DFT results

formula & functional & remark & activation enthalpy at 298 K relative to the separated reactants on the doublet surface [kJ/mol] \\
\hline
gas-phase abstraction Ru(EtCp)2 + CH3 → Ru(cyclo[C(CH2CH2)CHCHCHCH])(EtCp) + CH4 & PBE0-D3(BJ)//ωB97X-D3(BJ) & the same calculation in ωB97M-V missed its lab check on activation energies & 39.7 \\